First-principles data

1. KCo2O4 (Pmmn): r²SCAN+U magnetic moment per atom 0.00 μB/atom
2. GdNi2SiH (Cmcm): r2SCAN magnetic moment per atom 0.00 μB/atom
3. Ag2NiF8 (P2_1/c): r²SCAN+U magnetic moment per atom 0.00 μB/atom
4. MgCo4P2 (P4_2/mnm): r2SCAN magnetic moment per atom 0.00 μB/atom
5. Sr2MnV2O8(OH) (P21): r²SCAN+U magnetic moment per atom 0.27 μB/atom
6. VFe2Pt6 (Fmmm): r2SCAN magnetic moment per atom 0.66 μB/atom
7. Fr2AgCl4 (P4/mmm): r²SCAN+rVV10 magnetic moment per atom 0.00 μB/atom
8. KMnBr4 (P-1): r²SCAN+U+rVV10 magnetic moment per atom 0.00 μB/atom
9. GdMn12 (Imm2): r2SCAN magnetic moment per atom 0.00 μB/atom
10. Sc4Ag2In5 (P2/m): r2SCAN magnetic moment per atom 0.00 μB/atom
11. Cr2TaO6 (P-31m): r²SCAN+U magnetic moment per atom 0.56 μB/atom
12. Na4Pa3NpN8 (R-3m): r2SCAN magnetic moment per atom 0.12 μB/atom
13. MnPt4Cu (P2_1/m): r2SCAN magnetic moment per atom 0.00 μB/atom
14. PuP2O7 (Pa-3): r2SCAN magnetic moment per atom 0.40 μB/atom
15. ZrMnSb (Pnma): r2SCAN magnetic moment per atom 0.00 μB/atom
16. KIrF5 (C2/c): r2SCAN magnetic moment per atom 0.00 μB/atom
17. C19H11Cl2MnN3 (P-1): r²SCAN+rVV10 magnetic moment per atom 0.14 μB/atom
18. Co5Pd (Cmmm): r2SCAN magnetic moment per atom 1.63 μB/atom
19. Li3CuO2F2 (Cmmm): r2SCAN magnetic moment per atom 0.00 μB/atom
20. CoBr2·6H2O (C2/m): r²SCAN+U+rVV10 magnetic moment per atom 0.00 μB/atom
21. (NH4)2RuCl6 (Fm-3m): r²SCAN+rVV10 magnetic moment per atom 0.12 μB/atom
22. K2NaMoF6 (Fm-3m): r²SCAN+U magnetic moment per atom 0.30 μB/atom
23. Li4RhZrO6 (C2): r2SCAN magnetic moment per atom 0.08 μB/atom
24. Sc8IrAl2 (Immm): r2SCAN magnetic moment per atom 0.31 μB/atom